* Ti$_4$ZnInO$_2$ (P-6m2, #187), neutral zinc on the titanium site (site 2 of 2), 32-atom cell, from the pure elements: DFT-r2SCAN defect formation enthalpy ΔH$_f$ 0.99 eV
* Sr$_2$TiPbO$_6$ (P2$_1$/c, #14), neutral oxygen vacancy (site 3 of 3), 40-atom cell, from the pure elements: BEEF-vdW (remark: doubtful: it includes the strain energy of another functional's geometry) defect formation enthalpy ΔH$_f$ 1.94 eV
* La$_2$Cr$_2$CSi$_2$ (I4/mmm, #139), neutral chromium vacancy, 35-atom cell, from the pure elements: DFT-HSE06 (remark: doubtful: it includes the strain energy of another functional's geometry) defect formation enthalpy ΔH$_f$ 1.58 eV
* SnGe$_7$Se$_7$Te (Pmm2, #25), neutral germanium vacancy (site 1 of 5), 32-atom cell, from the pure elements: DFT-HSE06 (remark: doubtful: it includes the strain energy of another functional's geometry) defect formation enthalpy ΔH$_f$ 0.30 eV
* Sr$_5$MgZn$_2$ (Fmmm, #69), neutral zinc on the magnesium site, 32-atom cell, from the pure elements: PET-MAD-S 1.6 (machine-learned potential) defect formation enthalpy ΔH$_f$ -0.22 eV
* Zr3Ta5C8 (C2/m), neutral Zr vacancy (site 2 of 2), 48-atom cell, from the pure elements: r2SCAN+SOC (remark: doubtful: it includes the strain energy of another functional's geometry) defect formation enthalpy ΔH$_f$ 6.19 eV
* Cd$_5$ZnSe$_6$ (P1, #1), neutral selenium vacancy (site 5 of 6), 24-atom cell, from the pure elements: SCAN+rVV10 (remark: doubtful: it includes the strain energy of another functional's geometry) defect formation enthalpy ΔH$_f$ 2.92 eV
* Cd$_3$ZnS$_3$Te (P1, #1), neutral zinc vacancy (next to 4 S), 32-atom cell, from the pure elements: MS0 (remark: doubtful: it includes the strain energy of another functional's geometry) defect formation enthalpy ΔH$_f$ 3.61 eV
* LaZnGa3 (I4mm), neutral Ga-on-Zn antisite, 25-atom cell, from the pure elements: DFT-PBEsol defect formation enthalpy ΔH$_f$ 0.05 eV
* Tl2Au4S3 (Pmmn), neutral H interstitial, 36-atom cell, from the pure elements: MS0 (remark: doubtful: it includes the strain energy of another functional's geometry) defect formation enthalpy ΔH$_f$ 1.36 eV
* RbFeGaF$_6$ (P312, #149), neutral fluorine vacancy, 27-atom cell, from the pure elements: BLYP (remark: doubtful: it includes the strain energy of another functional's geometry) defect formation enthalpy ΔH$_f$ 3.86 eV
* As$_2$OS$_2$ (P1, #1), neutral arsenic vacancy (site 4 of 4), 30-atom cell, from the pure elements: rVV10 defect formation enthalpy ΔH$_f$ 1.68 eV
* TaNb$_5$Ir$_2$ (P-4m2, #115), neutral niobium vacancy (site 1 of 2), 32-atom cell, from the pure elements: optB88-vdW (remark: doubtful: it includes the strain energy of another functional's geometry) defect formation enthalpy ΔH$_f$ 2.87 eV
* Zr$_2$TiSn$_2$Se$_{10}$ (P3m1, #156), neutral titanium on the zirconium site (site 2 of 2), 45-atom cell, from the pure elements: BEEF-vdW (remark: doubtful: it includes the strain energy of another functional's geometry) defect formation enthalpy ΔH$_f$ 0.80 eV
* Ba$_5$Sr$_4$ (I4/mmm, #139), neutral strontium vacancy, 27-atom cell, Ba-rich: DFT-r2SCAN defect formation enthalpy ΔH$_f$ 0.97 eV
* La$_4$Ni$_3$Sb$_8$ (Fmm2, #42), neutral antimony vacancy (site 2 of 3), 30-atom cell, from the pure elements: r2SCAN+rVV10 defect formation enthalpy ΔH$_f$ 1.30 eV
* MgPb$_4$S$_5$ (Immm, #71), neutral sulfur vacancy (site 3 of 3), 30-atom cell, from the pure elements: DFT-PBEsol defect formation enthalpy ΔH$_f$ 1.99 eV
* CaY$_2$Te$_3$ (P-3m1, #164), neutral yttrium self-interstitial, 24-atom cell, from the pure elements: DFT-HSE06 (remark: doubtful: it includes the strain energy of another functional's geometry) defect formation enthalpy ΔH$_f$ 4.54 eV
* Ba4Ag3Ga (Pmm2), neutral Ba vacancy (next to 5 Ag and 2 Ga), 32-atom cell, from the pure elements: mBEEF (remark: doubtful: it includes the strain energy of another functional's geometry) defect formation enthalpy ΔH$_f$ 1.58 eV
* HfTi$_3$C$_2$ (P-3m1, #164), neutral hafnium vacancy, 36-atom cell, from the pure elements: DFT-HSE06 (remark: doubtful: it includes the strain energy of another functional's geometry) defect formation enthalpy ΔH$_f$ 4.92 eV
* V$_3$W (Fm-3m, #225), neutral tungsten vacancy, 32-atom cell, W-rich: DFT-r2SCAN defect formation enthalpy ΔH$_f$ 3.38 eV
* CaPd$_2$Sn (P6$_3$/mmc, #194), neutral calcium vacancy, 32-atom cell, from the pure elements: DFT-r2SCAN defect formation enthalpy ΔH$_f$ 3.17 eV
* Al$_4$AsSb$_3$ (I-42m, #121), neutral antimony vacancy (site 2 of 3), 32-atom cell, from the pure elements: r2SCAN+SOC (remark: doubtful: it includes the strain energy of another functional's geometry) defect formation enthalpy ΔH$_f$ 3.90 eV
* Al5As2Sb3 (R3m), neutral As-on-Sb antisite (site 2 of 3), 40-atom cell, from the pure elements: vdW-DF3-opt1 (remark: doubtful: it includes the strain energy of another functional's geometry) defect formation enthalpy ΔH$_f$ -0.67 eV
* PtS2O8 (C2/m), neutral Cu interstitial, 33-atom cell, from the pure elements: rVV10 defect formation enthalpy ΔH$_f$ -0.32 eV
* LaYRu$_4$ (F-43m, #216), neutral yttrium vacancy, 24-atom cell, from the pure elements: DFT-PBEsol defect formation enthalpy ΔH$_f$ 3.18 eV
* Ga$_6$AlAs$_7$ (R3, #146), neutral gallium vacancy (site 2 of 2), 42-atom cell, from the pure elements: DFT-r2SCAN (remark: doubtful) defect formation enthalpy ΔH$_f$ 3.74 eV
* TaW$_3$S$_2$Se$_6$ (P-6m2, #187), neutral sulfur self-interstitial, 48-atom cell, from the pure elements: DFT (LDA) (remark: doubtful: it includes the strain energy of another functional's geometry) defect formation enthalpy ΔH$_f$ 0.97 eV
* CdHg$_2$Zn$_3$Te$_6$ (Pm, #6), neutral cadmium on the mercury site (site 1 of 2), 24-atom cell, from the pure elements: DFT-HSE06 (remark: doubtful: it includes the strain energy of another functional's geometry) defect formation enthalpy ΔH$_f$ -0.61 eV
* ScCu$_4$ZnAl$_2$ (P4/mmm, #123), neutral copper vacancy, 32-atom cell, from the pure elements: DFT-PBEsol defect formation enthalpy ΔH$_f$ 0.51 eV
* LaYBC$_2$ (I4mm, #107), neutral lanthanum on the yttrium site, 25-atom cell, from the pure elements: SCAN+rVV10 (remark: doubtful: it includes the strain energy of another functional's geometry) defect formation enthalpy ΔH$_f$ 0.06 eV
* HfTiMn$_4$ (F-43m, #216), neutral hafnium on the titanium site, 24-atom cell, from the pure elements: PET-OMat-S (machine-learned potential) defect formation enthalpy ΔH$_f$ 0.05 eV